- MnGa2 (P-1), (121) surface: r2SCAN meta-GGA surface energy γ 0.90 J m⁻²
- tetragonal Zn5Se4S (I-4m2), (001) face: r2SCAN meta-GGA surface energy γ 0.61 J m⁻²
- hexagonal Zr6PtBi2 (P-62m), (10-10) face: r2SCAN meta-GGA surface energy γ 1.42 J m⁻²
- tetragonal LiAlTiO4 (P4_322), (001) face: r2SCAN meta-GGA surface energy γ 1.19 J m⁻²
- monoclinic Ni5Ge3 (C2/c), (010) face, non-spin-polarized: r2SCAN meta-GGA surface energy γ 1.62 J m⁻²
- stannite-type Cu2ZnSiTe4, (001) face: r2SCAN meta-GGA surface energy γ 0.38 J m⁻²
- antiperovskite Fe3RhN, (110) face: r2SCAN meta-GGA surface energy γ 2.11 J m⁻²
- cubic LiMgCuAl (F-43m), (100) face: DFT (PBEsol) surface energy γ 1.22 J m⁻²
- AgAu7 (Fm-3m), (211) surface: r2SCAN+rVV10 surface energy γ 1.36 J m⁻²
- cubic Hf3Ni3Sb4 (I-43d), (110) face, alternative termination, non-spin-polarized: r2SCAN+rVV10 (remark: may be polar) surface energy γ 1.73 J m⁻²
- rhombohedral Fe7Ga3 (R-3m), (11-20) face: r2SCAN meta-GGA surface energy γ 1.71 J m⁻²
- monoclinic YTa3O9 (P2_1/m), (10-2) face: r2SCAN meta-GGA surface energy γ 0.91 J m⁻²
- cubic Mg16S15Br (I-43m), (211) face: DFT (PBEsol) surface energy γ 0.66 J m⁻²
- tetragonal Pd4Se (P-42_1c), (211) face: r2SCAN meta-GGA surface energy γ 1.20 J m⁻²
- rhombohedral Li2CuAl2 (R-3m), (01-15) face: r2SCAN meta-GGA surface energy γ 1.08 J m⁻²
- tetragonal Cu3Au2 (I4/mmm), (103) face: r2SCAN meta-GGA surface energy γ 1.30 J m⁻² [measured: Cu0.6Au0.4 (alloy): mean surface energy 0.93 J/m² (1123 K)]
- orthorhombic SrMg4Ag (Cmcm), (061) face: r2SCAN meta-GGA surface energy γ 0.70 J m⁻²
- MoSBr (F-43m), (311) surface: r2SCAN meta-GGA (remark: may be polar) surface energy γ 0.52 J m⁻²
- YbMo6S8 (R-3), (10-11) surface: r2SCAN meta-GGA surface energy γ 0.57 J m⁻²
- tetragonal Sc3Ir4Zn (P4/mmm), (104) face: r2SCAN meta-GGA surface energy γ 2.13 J m⁻²
- Co2Al (P4/mmm), (102) surface: r2SCAN meta-GGA surface energy γ 2.43 J m⁻²
- tetragonal Dy2PtAl4Si2 (I4/mmm), (103) face: r2SCAN meta-GGA surface energy γ 1.43 J m⁻²
- tetragonal Ag3BiTe4 (I-42m), (103) face: r2SCAN+rVV10 surface energy γ 0.33 J m⁻²
- hexagonal Hf2Fe3Si (P6_3/mmc), (20-23) face: r2SCAN meta-GGA surface energy γ 2.66 J m⁻²
- LaLuO3 (Pnma), (001) surface: r2SCAN+rVV10 surface energy γ 1.43 J m⁻²
- rhombohedral KNaCl2 (R-3m), (21-34) face: r2SCAN meta-GGA surface energy γ 0.25 J m⁻²
- rhombohedral Cu3TaSe3S (R3m), (11-20) face: r2SCAN meta-GGA surface energy γ 0.60 J m⁻²
- Hf2ZnAl3 (P63/mmc), (10-10) surface: r2SCAN meta-GGA surface energy γ 1.86 J m⁻²
- monoclinic Bi11SnF36 (C2), (31-2) face: r2SCAN meta-GGA (remark: perhaps lowered by a distortion) surface energy γ 0.34 J m⁻²
- tetragonal Co5Pt4 (I4/mmm), (301) face: r2SCAN meta-GGA surface energy γ 1.87 J m⁻²
- 27R-SiC, (0001) face: r2SCAN meta-GGA (remark: may be polar) surface energy γ 4.29 J m⁻² [measured: SiC (phase not stated): mean surface energy 2.8 J/m² (ceramic)]
- Rb2InGe4As7 (Cm), (100) surface: r2SCAN meta-GGA surface energy γ 0.24 J m⁻²